DFT results

| Compound | Space group | Case | Method | Remark | Result |
|---|---|---|---|---|---|
| AlCuMo₃Nb₃ | R3 | - | r2SCAN | - | density of states within about 0.4 eV of the Fermi level 1.036 states/eV per atom |
| OSc₂(112̄0) slab | P3̄m1 | 4.8 Å thick film | vdW-DF3-opt1 | doubtful: it includes the strain energy of another functional's geometry | surface energy 1.48 J/m2 |
| Ag₂HfTi | P4mm | Mo_Hf, 1 of 8 replaced | SOGGA | - | substitution energy 1.39 eV |
| Sc₆SnZn₅ | - | (010)-oriented film, ~7 Å slab cut parallel to {110} of the cubic parent structure, with Zr occupying the outermost Sc sites | HSE06 | - | computed band gap 0.00 eV |
| MgLa2PtO6 | P21/c | (010) surface, 11.3 Å film | r2SCAN | - | ionization energy 5.35 eV |
| MoSTe₃W | P2₁/m | two-dimensional (2D) nanosheet, 2 monolayers | r2SCAN+rVV10 | - | share of 589 nm light that the free film absorbs 20.78 %; share of 193 nm light that the free film absorbs 18.41 % |
| Cs₂Ni₃S₄ | Fmmm | - | PBEsol | - | computed widest gap near the Fermi level 0.847 eV; computed gap between filled and empty levels 0.847 eV |
| TaMo3Se8 | Pm | sheet, 1 layer | MACE-MPA-0 (machine-learned potential) | doubtful: it includes the strain energy of another functional's geometry | energy of formation -0.72 eV/atom |